Task: estimate the vdW-DF-C09 result for the Cu₂GeSeTe₂(100) surface (space group Imm2) (thickness t = 4.2 Å) (remark: doubtful: it includes the strain energy of another functional's geometry).
Answer: surface energy 0.5 J/m^2

Task: estimate the r2SCAN meta-GGA result for the ZrNiSi(001) surface (space group I4/mmm) (thickness t = 19.4 Å).
Answer: surface energy 1.9 J/m^2

Task: estimate the HSE06 hybrid DFT result for the LuAgTe₂(100) surface (space group P4̄2₁m) (thickness t = 10.3 Å).
Answer: surface energy 0.4 J/m^2

Task: estimate the DFT (PBEsol) result for the La₂Pd₆B(0001) surface (space group P3̄m1) (thickness t = 5.3 Å).
Answer: surface energy 0.9 J/m^2

Q: What does HSE06 hybrid DFT give for the In₂AlNAs₂(112̄0) surface (space group P3m1) (thickness t = 3.9 Å) (remark: doubtful: it includes the strain energy of another functional's geometry)?
A: The surface energy is 0.4 J/m^2.

Task: estimate the DFT (PBEsol) result for the MnP-type nickel monosilicide(001) surface (thickness t = 11.0 Å).
Answer: surface energy 2.1 J/m^2

Q: What does WC give for the Ba₂MgO₃(001) surface (space group C2/c) (thickness t = 6.2 Å) (remark: doubtful: it includes the strain energy of another functional's geometry)?
A: The surface energy is 0.9 J/m^2.

Task: estimate the HSE06 hybrid DFT result for the Ba₂Ag₃Se₂S₂(100) surface (space group I4/mmm) (thickness t = 7.1 Å) (remark: doubtful: it includes the strain energy of another functional's geometry).
Answer: surface energy 0.4 J/m^2

Task: estimate the r2SCAN meta-GGA result for the Fe₂Co(110) surface (space group I4/mmm) (thickness t = 4.0 Å).
Answer: surface energy 2.7 J/m^2

Task: estimate the DFT (PBEsol) result for the (010) surface of CuInS₂ (copper indium sulfide) (space group Pna2₁) (thickness t = 15.5 Å).
Answer: surface energy 0.5 J/m^2

Q: What does DFT-LDA give for the PdAg₂(001) surface (space group Pnma) (thickness t = 18.1 Å) (remark: doubtful: it includes the strain energy of another functional's geometry)?
A: The surface energy is 1.4 J/m^2.

Task: estimate the HSE06 hybrid DFT result for the LiScSi₂O₆(001) surface (space group C2/c) (thickness t = 5.0 Å).
Answer: surface energy 1.4 J/m^2

Task: estimate the optB88-vdW result for the Y₇Pd₂Se₂(010) surface (space group Imm2) (thickness t = 22.7 Å) (remark: doubtful: it includes the strain energy of another functional's geometry).
Answer: surface energy 1.6 J/m^2

Task: estimate the r2SCAN+rVV10 result for the TaCo₅(100) surface (space group Cmmm) (thickness t = 5.3 Å).
Answer: surface energy 3.0 J/m^2

Task: estimate the r2SCAN meta-GGA result for the MnHfSb₂(101̄0) surface (space group P3̄m1) (thickness t = 10.3 Å) (remark: doubtful: it includes the strain energy of another functional's geometry).
Answer: surface energy 0.9 J/m^2

Task: estimate the MACE-MPA-0 (machine-learned potential) result for the Cu₂In(001) surface (space group Cmcm) (thickness t = 10.7 Å).
Answer: surface energy 0.8 J/m^2

Q: What does PBEsol+D3(BJ) give for the ε-indium sulfide(101̄0) surface (thickness t = 3.8 Å) (remark: doubtful: it includes the strain energy of another functional's geometry)?
A: The surface energy is 0.6 J/m^2.

Task: estimate the r2SCAN meta-GGA result for the In₄P₂AsSb(112̄0) surface (space group P3m1) (thickness t = 4.3 Å).
Answer: surface energy 0.4 J/m^2

Task: estimate the DFT-LDA result for the Li₂PbGeS₃Se(010) surface (space group Cm) (thickness t = 9.2 Å) (remark: doubtful: it includes the strain energy of another functional's geometry).
Answer: surface energy 0.5 J/m^2

Task: estimate the DFT-LDA result for the Cs₃Rb₂I₅(100) surface (space group C2/m) (thickness t = 22.9 Å) (remark: doubtful: it includes the strain energy of another functional's geometry).
Answer: surface energy 0.3 J/m^2

Q: What does HISS give for the Cu₂GeS₂Se(010) surface (space group Imm2) (thickness t = 5.6 Å) (remark: doubtful: it includes the strain energy of another functional's geometry)?
A: The surface energy is 0.4 J/m^2.

Task: estimate the DFT (PBEsol) result for the Zr₂PdAl₂(100) surface (space group P4/mbm) (thickness t = 16.2 Å).
Answer: surface energy 2.0 J/m^2

Q: What does DFT (PBEsol) give for the (001) surface of NaReF6 (space group Fm-3m) (12.6 Å film)?
A: The surface energy is 0.1 J/m^2.

Q: What does r2SCAN meta-GGA give for the YSc₂Al₆(101̄0) surface (space group P6/mmm) (thickness t = 13.4 Å)?
A: The surface energy is 1.4 J/m^2.

Task: estimate the MACE-MPA-0 (machine-learned potential) result for the SrMg₃La₂(110) surface (space group P4/mmm) (thickness t = 8.4 Å).
Answer: surface energy 0.6 J/m^2

Task: estimate the HSE06 hybrid DFT result for the (101̄1) surface of CaSnO₃ (calcium stannate) (space group R3̄) (thickness t = 4.5 Å).
Answer: surface energy 1.0 J/m^2

Task: estimate the r2SCAN meta-GGA result for the Y₂Ge₅(100) surface (space group Pmmn) (thickness t = 3.9 Å).
Answer: surface energy 0.8 J/m^2

Task: estimate the DFT-LDA result for the (001) surface of BaSe₃ (barium triselenide) (space group Cmcm) (thickness t = 11.7 Å) (remark: doubtful: it includes the strain energy of another functional's geometry).
Answer: surface energy 0.3 J/m^2

Q: What does r2SCAN meta-GGA give for the Hf₂Zr₂VN₅(100) surface (space group C2/m) (thickness t = 13.7 Å)?
A: The surface energy is 2.9 J/m^2.

Q: What does r2SCAN meta-GGA give for the CdSiN₂(010) surface (space group Pna2₁) (thickness t = 16.7 Å)?
A: The surface energy is 1.9 J/m^2.

Task: estimate the PET-OMat-S (machine-learned potential) result for the MgCd₂SSe₂(112̄0) surface (space group P3m1) (thickness t = 3.9 Å).
Answer: surface energy 0.2 J/m^2

Task: estimate the SevenNet-0 (machine-learned potential) result for the Zr₂Ni₄ZnAl(101̄0) surface (space group P3̄m1) (thickness t = 3.5 Å).
Answer: surface energy 2.2 J/m^2